Experimentally, CdO (Fm-3m) has an optical gap of 2.5 eV (direct). At the hybrid DFT (HSE06) level, wurtzite CdO in P63mc shows a calculated bandgap energy of 1.1 eV. In experiments on Si0.5Ge0.5 (alloy, amorphous), the optical gap is 1.45 eV (film, hydrogenated a-Si,Ge:H, about 50 at.% Ge, glow discharge, Tauc plot). At the BEEF-vdW level, the (010) surface of SiGe in Fmmm (14.3 Å film, hydrogen-capped) shows a calculated bandgap energy of 0.6 eV. According to PBEsol+DMFT, tetragonal Pt₂Fe(001) surface in I4/mmm (d_slab = 5.7 Å) has a calculated bandgap energy of 0.0 eV. At the hybrid DFT (HSE06) level, monoclinic Zr₅S₂(001) surface in C2/c (d_slab = 6.4 Å) shows a calculated bandgap energy of 0.0 eV. At the DFT (PBEsol) level, tetragonal Ag₈Rh(100) surface in I4/mmm (d_slab = 8.5 Å) shows a calculated bandgap energy of 0.0 eV. At the DFT (PBEsol) level, tetragonal Ir₃CoFe₂Ti₆ in I4mm shows a calculated bandgap energy of 0.0 eV. According to DFT (PBEsol), monoclinic Ga₄YLaCa₂SiGe₃ in Cm has a calculated bandgap energy of 0.0 eV. At the hybrid DFT (HSE06) level, orthorhombic AlZnTi₃ in Cmcm shows a calculated bandgap energy of 0.0 eV.